Computed values

copper cluster (n = 6) on a bare MgO(100) substrate (lowest-energy structure found, unreacted with the surface) was studied in r²SCAN+rVV10 (remark: this method missed its lab check), where its per-atom dissociation energy of the supported cluster into isolated adatoms equals 1.31 eV, its detachment energy of one atom to an isolated adatom equals 2.10 eV, its excess energy per atom relative to the bulk metal equals 1.46 eV, its average binding energy per atom of the supported cluster, free-atom reference (positive = bound) equals 2.68 eV, its dissociation energy into adsorbed 4-atom and 2-atom clusters equals 2.42 eV and its dissociation energy into adsorbed 3-atom and 3-atom clusters equals 2.91 eV.
MoSe2 (3 layers, stacked AbA BcB CaC) (sites labeled bottom to top, uppercase for anions and lowercase for cations) was studied in optB86b-vdW (remark: not checked against measurements), where its lattice const. (fixed to the 1L value) equals 3.291 Å, its E_b per interface equals 24.95 meV/Å^2, its Δφ (electrostatic potential in vacuum, above minus below) equals -104.3 mV and its vertical electric polarisation P_2D (upwards taken as positive) equals -0.923 pC/m.
An O atom (neighbours Ga at 1.87 Å (which has 4 O), Ga at 1.88 Å (4 O), Ga at 1.91 Å (3 O); 3.16 Å from the defect) at an O vacancy (charge 0; the missing O was bonded to 2 In and 1 Ga; nearest metals Ga at 1.5 Å, In at 1.7 Å, In at 2.7 Å, Ga at 3.1 Å and Ga at 3.2 Å) in amorphous In-Ga oxide (In:Ga = 1:1) (1 eV broadening, energy scale calibrated to ZnO's measured peak) was studied in LAK with a full core hole on r²SCAN geometries (remark: not checked against measurements; a learned potential made the glass), where its peak absorption cross section at the oxygen K edge (1st peak out of 3) equals 1.15 Mb, its oxygen K-edge photoabsorption cross section at peak 2 of 3 equals 0.70 Mb and its σ_peak (O K-edge XAS, peak 3 of 3) equals 0.38 Mb.
Within HSE06 on r²SCAN geometries, an H on metal at an O vacancy holding two H (charge 0) in low-density a-InGaZnO4 model with ρ = 4.75 g·cm⁻³ (remark: such values missed their lab check, which had only other elements; a learned potential made the glass) is found to have a mean magnitude of the ²H quadrupolar coupling constant C_Q over 16 sites of 0.063 MHz, a min. absolute ²H QCC (C_Q, 16 sites) of 0.031 MHz, a highest absolute value of C_Q(²H) across 16 sites of 0.097 MHz, a 1σ spread in the magnitude of C_Q(²H) across 16 sites of 0.019 MHz, a size of the quadrupole coupling C_Q of ²H (mean over the 3 sites where it's bonded to 1 Ga and 1 Zn) of 0.078 MHz and a size of the quadrupole coupling C_Q of ²H (mean over the 3 sites where it's bonded to 1 In and 1 Zn) of 0.057 MHz.
Within DFT-r2SCAN, O vacancy near the amorphous SiO2/amorphous InGaZnO4 interface (model 2) (1.8 Å into the amorphous SiO2 from interface 1, total charge 0, reaction: Si-Si + HCl → Si-Cl + H-Si) (remark: one path at one site in one model; may include a change elsewhere in the stack; not checked against measurements) is found to have a ΔE_IS vs. neutral site + HCl(g) of 0.82 eV, a transition-state energy relative to the isolated neutral site and gas-phase HCl of 1.15 eV and a final-state energy relative to the isolated neutral site and gas-phase HCl of -2.42 eV.
Within ωB97M-V//ωB97X-D3(BJ), the gas-phase dissociative electron attachment e⁻ + AlCl(PH3) → Al(PH3) + Cl⁻ (remark: not checked against measurements) is found to have a thermodynamic threshold energy at 0 K of 1.57 eV.
Within transition-state theory on HSE06-D3(BJ)//r²SCAN+rVV10, the reaction O-H* + RuCp2 → O-Ru(C5H5)* + CpH (RuCp2 = bis(cyclopentadienyl)ruthenium) at a full inhibitor layer of trimethoxy(propyl)silane (bound by Si(nPr)(OMe)3 + H* → SiC5H13O2* + CH4O; 2.8 per nm²) on a-SiO2 slab with 4.1 surface OH per nm² (1.45 nm² periodic slab, gas held at 10 Pa) (remark: not checked against measurements; from a constrained structure, not a true saddle; one patch of a glass that a learned potential made; the slab has a lower form; with estimated vibrations) is found to have a decadic logarithm of the rate coefficient in s⁻¹ for reaction out of the adsorbed state at 250 °C of -45.2.
the surface reaction RhCl(PF3)2(ads) + SiH3(ads) → Rh(PF3)2(ads) + SiH3Cl(ads) on the Si-terminated (011) surface of MnP-type RhSi (lattice parameters b < a < c) was studied in RPBE//rev-vdW-DF2, where its activation barrier with respect to the separately adsorbed reactants equals 0.85 eV.
an adlayer of CHC on Cu(111) (0.9 nm² cell) was studied in rev-vdW-DF2 (remark: at best metastable in rev-vdW-DF2), where its ΔE_f per adsorbate at 10.0 nm^-2 vs. CH4(g) and H2(g), mean equals 4.37 eV.
Within LAK on r²SCAN geometries, an O atom (bonded to 4 In; to 5 In without the defect; 3.59 Å from the defect) at an O vacancy (charge +2; the missing O was bonded to 3 In and 1 Zn; nearest metals Zn at 2.5 Å, In at 2.6 Å, In at 2.7 Å, In at 2.7 Å and In at 3.0 Å) in amorphous In-Zn oxide (In:Zn = 5:1) (remark: such values missed their lab check; a learned potential made the glass) is found to have a nuclear quadrupole coupling constant C_Q of ¹⁷O of -1.78 MHz.
Within optB88-vdW//r²SCAN+rVV10, the reaction Mo(NtBu)2(NMe2)2 → Mo(NtBu)2(NMe2)* + NMe2* (Mo(NtBu)2(NMe2)2 = bis(tert-butylimido)bis(dimethylamido)molybdenum) at a full inhibitor layer of 3-hexyne (bound by hexyne → C6H9* + ½ H2; 3.3 per nm²) on clean molybdenum (110) surface (1.54 nm² periodic slab model) (remark: not checked against measurements; from a constrained structure, not a true saddle; its electronic state is in doubt) is found to have an E_a from the adsorbed state of 3.90 eV.
Within PBE0-D3(BJ)/SMD//B3LYP-D4, the aqueous oxidation of the Si-H bond of SiH(SiH3)2-H (a cluster model of silicon) by H2O2 with NH3 (1 mol dm⁻³ preassociated etchant, 3 further water molecules treated explicitly, oxidation in more than one elementary step) (remark: this method missed its lab check; the change with temperature is unreliable) is found to have a log10(k_Eyring/s⁻¹) per bond at 80 °C with 1 mol/L pre-associated etchant of -2.8.
Within harmonic transition-state theory on rev-vdW-DF2, Ti(HBr)NBr2(a) → TiNBr2(a) + HBr(a), TiN(100), N/Ti termination (remark: this method missed its lab check on barriers; a bond is so stretched that an adsorbate may be little more than its pieces; freeing the products takes more than this barrier; a reactant or product has no intact minimum) is found to have a decadic logarithm of the forward rate coefficient in s⁻¹ at 200 °C of 11.9, a decadic logarithm of the forward rate coefficient in s⁻¹ at 300 °C of 12.0 and a decadic logarithm of the forward rate coefficient in s⁻¹ at 400 °C of 12.1.
Within B3LYP-D4/C-PCM, the first TS in the Si-O bond-breaking reaction of HF2⁻(aq) with the SiO2 model cluster Si(OSiH3)3-OSiH3 (3 further explicit waters, etchant at 1 mol/L, associative path; at this point: Si-F forms) is found to have a Si(central)–O(leaving) bond length of 1.638 Å, an imaginary frequency magnitude of 130 1/cm, a forming Si–F bond distance of 2.233 Å and an angle between the forming bond and the leaving-group bond of 80 deg.
Within RPBE//rev-vdW-DF2, the elementary step SiHN(CH3)2* + * → SiN(CH3)2* + H* on CoSi2(111) with Si termination is found to have an activation barrier relative to the adsorbed reactant of 0.75 eV.
Within transition-state theory on r²SCAN+rVV10, the reaction HfCp(NMe2)3 → C11H22HfN3* + H* (by C-H scission; HfCp(NMe2)3 = (cyclopentadienyl)tris(dimethylamido)hafnium) at a full inhibitor layer of HCOOH (bound by HCOOH → CHO2* + ½ H2; 7.6 per nm²), less one molecule per cell, on clean ruthenium (0001) surface (1.57 nm² periodic slab, gas held at 10 Pa) (remark: not checked against measurements; a product has no bond to the surface, and might desorb; an unconfirmed saddle; the inhibitors move aside, over an unknown barrier; with estimated vibrations) is found to have a log10 of the reverse rate constant in s⁻¹ at 250 °C of 11.8.
the perovskite phase of SrTiO3 ((111) layer biaxially strained by -3%, C2/m space group) was studied in DD-PBE0 on r²SCAN+rVV10 geometries (remark: not checked against measurements), where its computed electronic band gap equals 3.4 eV.
Within DFT-r2SCAN, a Ga atom (bonded to 4 O; to 5 O without the defect; 2.43 Å from the defect) at an O vacancy holding one H (charge +1; as H on metal; the missing O was bonded to 2 In, 1 Ga and 1 Zn; nearest metals Zn at 1.9 Å, In at 2.2 Å, Ga at 2.4 Å, In at 2.6 Å and Zn at 3.1 Å) in amorphous multicomponent oxide with In, Ga and Zn cations in a mole ratio of 2:1:2 (remark: not checked against measurements; a learned potential made the glass; without the cell's charged background, about 0.2 eV higher per unit of positive charge; with the core hole its sign may differ) is found to have an initial-state gallium 1s core-electron binding energy minus its mean value in the film without defects of 0.01 eV and a Ga 1s binding energy shift in the initial-state approximation, relative to the same atom without the defect of 0.16 eV.
Within PBE0-D3(BJ), the gas-phase reaction SiI3N(C(CH3)(NCH(CH3)2))(CH(CH3)2) → CH3CH(CH3)NC(CH3)NC(CH3)CH3 + SiHI3 is found to have an absolute value of the TS imaginary frequency of 451 1/cm, a carbon-hydrogen distance in the activated complex (bond being broken) of 1.72 Å, a silicon-nitrogen distance in the activated complex (bond being broken) of 2.96 Å and a Si-H bond length in the transition state (forming bond) of 1.536 Å.
Within DFT-r2SCAN, an O atom (bonded to 3 In and 1 Ga; to 1 In, 1 Ga and 1 Zn without the defect; 2.49 Å from the defect) at interstitial H (charge -1; as H on metal; nearest metals Ga at 1.8 Å, Zn at 1.9 Å, In at 2.0 Å, Ga at 3.3 Å and Zn at 3.7 Å) in amorphous multicomponent oxide with In, Ga and Zn cations in a mole ratio of 2:2:1 (remark: not checked against measurements; a learned potential made the glass; usually not the lowest form at this charge; without the cell's charged background, about 0.2 eV higher per unit of positive charge; with the core hole its sign may differ) is found to have an initial-state oxygen 1s core-electron binding energy minus its mean value in the film without defects of -0.27 eV and an O 1s binding energy shift in the initial-state approximation, relative to the same atom without the defect of -0.33 eV.
Within DFT-PBEsol, tetragonal Pt5MgAs (space group P4/mmm) (r2SCAN-relaxed structure) is found to have a product of bulk resistivity and electron mean free path for current along a, with constant mean free path of 15.9 ×10⁻¹⁶ Ω m², a ρ₀λ product along c (constant mean free path approximation) of 16.2 ×10⁻¹⁶ Ω m² and a ρ×λ figure of merit (constant mean free path, from the isotropic average of the conductivity tensor) of 16.0 ×10⁻¹⁶ Ω m².
Within PBE0-D3(BJ)/SMD//B3LYP-D4 with 12 explicit outer waters, [VF2(H2O)4]⁺ + F⁻ ⇌ [VF3(H2O)3] + H2O in water (remark: the same calculation in ωB97M-V/SMD missed its lab check; the method's mean absolute error on like measurements is 2.2 log units) is found to have a log K for binding at 25 °C of 0.1.
Within rev-vdW-DF2, AlH(CH3)I* on Al/Sc-terminated Al3Sc(111) (remark: this method missed its lab check; some starts fell apart, so it may be short-lived) is found to have a chemisorption or physisorption energy (negative if bound) of -1.93 eV and an energy of formation from Al(s), CH4(g), HI(g) and H2(g) of -1.83 eV.
gaseous ZnCl (name: zinc monochloride) was studied in binary-encounter-Bethe (BEB) theory on Hartree-Fock orbitals with an ωB97M-V threshold (remark: not checked against measurements), where its total EI cross section (70 eV) equals 6.39 Å², its total EI cross section (100 eV) equals 6.15 Å², its total EI cross section (200 eV) equals 4.97 Å², its total EI cross section (500 eV) equals 3.12 Å² and its total EI cross section (1000 eV) equals 1.98 Å².